{"formula": "Sn₃Ni₂RhSc₃", "case": "(101̄0) thin film, thickness ≈ 13 Å, indices referred to the ordered cell, Hf substituted for the outermost Sc", "xc": "r²SCAN", "WF [eV]": 4.22}
{"formula": "AlGaHf(100) surface", "sg": "P4/nmm, no. 129", "case": "9.6 Å thin film", "xc": "OFR2", "WF [eV]": 4.18}
{"formula": "Zn₂Ag₂Ca(100) surface", "sg": "I4/mmm, no. 139", "case": "8.2 Å thin film", "xc": "r²SCAN", "WF [eV]": 3.80}
{"formula": "GaY₆As₂", "case": "(101̄0) thin film, thickness ≈ 14 Å, indices referred to the ordered cell, La substituted for the outermost Y", "xc": "HSE", "WF [eV]": 2.73}
{"formula": "Ge₂C(110) surface", "sg": "I4₁/amd, no. 141", "case": "3.7 Å thin film", "xc": "r²SCAN+rVV10", "WF [eV]": 4.91}
{"formula": "Mn₃BaAs₃(101̄0) surface", "sg": "P6₃/m, no. 176", "case": "15.0 Å thin film", "xc": "HSE", "remark": "doubtful", "WF [eV]": 2.99}
{"formula": "InPd₄Sc₂Y(101̄0) surface", "sg": "R3̄m, no. 166", "case": "6.7 Å thin film", "xc": "MS-PBEl", "WF [eV]": 3.28}
{"formula": "NbTaCN(112̄0) surface", "sg": "P3m1, no. 156", "case": "6.0 Å thin film", "xc": "GGA-PBEsol", "WF [eV]": 4.26}
{"formula": "IrV₂C", "case": "(112̄0) thin film, thickness ≈ 7 Å, indices referred to the ordered cell, Co substituted for the outermost Ir", "xc": "GGA-PBEsol", "WF [eV]": 4.00}
{"formula": "AlCoIrHf(110) surface", "sg": "F4̄3m, no. 216", "case": "6.5 Å thin film", "xc": "r²SCAN", "remark": "doubtful", "WF [eV]": 4.30}
{"formula": "ScTiNi2", "sg": "P4/mmm", "case": "(110) surface, 4.3 Å film", "xc": "GGA-PBEsol", "WF [eV]": 3.61}
{"formula": "Cu₅Ge(100) surface", "sg": "C2/m, no. 12", "case": "7.6 Å thin film", "xc": "SG4", "WF [eV]": 4.11}
{"formula": "Sn₂Ag₂Mg₂Sr(101̄0) surface", "sg": "R3̄m, no. 166", "case": "5.4 Å thin film", "xc": "HSE", "WF [eV]": 3.32}
{"formula": "Pd₅Sc₄Y(110) surface", "sg": "P4/mmm, no. 123", "case": "4.7 Å thin film", "xc": "r²SCAN", "WF [eV]": 3.29}
{"formula": "Al₄Cu₃Ir₄Mo(100) surface", "sg": "C2, no. 5", "case": "4.1 Å thin film", "xc": "GGA-PBEsol", "WF [eV]": 4.79}
{"formula": "Al₂Ir₂La(100) surface", "sg": "P4/nmm, no. 129", "case": "8.5 Å thin film", "xc": "GGA-PBEsol", "WF [eV]": 4.05}
{"formula": "Co₃FeGe(110) surface", "sg": "Cmcm, no. 63", "case": "7.6 Å thin film", "xc": "HSE03", "remark": "doubtful", "WF [eV]": 4.28}
{"formula": "WTaS₂Se₂", "case": "ultrathin sheet", "xc": "r²SCAN+SOC", "remark": "doubtful", "WF [eV]": 5.87}
{"formula": "In₂Ni₂Ca(100) surface", "sg": "I4/mmm, no. 139", "case": "6.5 Å thin film", "xc": "GGA-PBEsol", "WF [eV]": 4.11}
{"formula": "ZrTe₂(010) surface", "sg": "C2/m, no. 12", "case": "7.7 Å thin film", "xc": "r²SCAN+SOC", "WF [eV]": 4.99}
{"formula": "LaNi2BiAs", "sg": "P4/nmm", "case": "(100) surface, 6.6 Å film", "xc": "HSE", "remark": "doubtful: the cells may differ in a second way, such as a distortion that only some of them made, so their differences needn't come from the stated change", "WF [eV]": 3.90}
{"formula": "CsCl-type AgLa(110) surface", "sg": "Pm3̄m, no. 221", "case": "8.0 Å thin film", "xc": "MS0", "WF [eV]": 2.91}
{"formula": "ZrNaS₂(112̄0) surface", "sg": "R3̄m, no. 166", "case": "9.1 Å thin film", "xc": "TM", "WF [eV]": 3.15}
{"formula": "CoPt2", "sg": "I4/mmm", "case": "(110) surface, 7.6 Å film", "xc": "HSE", "WF [eV]": 4.95}